{"formula": "Au3In3P4", "sg": "R3m", "xc": "HSE", "computed min. direct gap [eV]": 0.99}
{"formula": "TlSr2TaO6", "sg": "R-3", "xc": "r²SCANh", "E_form [eV/atom]": -2.7}
{"formula": "Ce₃Si₂B₁₂", "sg": "Cmmm, orthorhombic", "xc": "r²SCAN", "largest site-resolved magnetic moment [μB]": 0.98, "saturation magnetic polarisation Js [T]": 0.00, "magnitude of the spin polarization at the Fermi level [%]": 0.0}
{"formula": "MgNi4Al2Sn", "sg": "P4/mmm", "xc": "r²SCAN", "calculated density [g/cm3]": 6.87, "decomposition energy (negative if stable) [meV/atom]": 31, "energy of cohesion [eV/atom]": 4.29, "D(EF) [per eV per atom]": 0.43}
{"formula": "Si₂CNF", "sg": "Pca2₁, orthorhombic", "xc": "r²SCAN+rVV10", "bulk modulus B [GPa]": 72}
{"formula": "BiCdS2Br", "sg": "C2/m", "xc": "r²SCAN+rVV10", "E_form [eV/atom]": -0.7}
{"formula": "Ir₂Ni₂ReW", "sg": "P2₁/m, monoclinic", "xc": "r²SCAN", "E_form [eV/atom]": -0.2}
{"formula": "Cr₂GdSi₂", "sg": "I4/mmm, tetragonal", "xc": "r²SCAN", "bulk modulus B [GPa]": 98}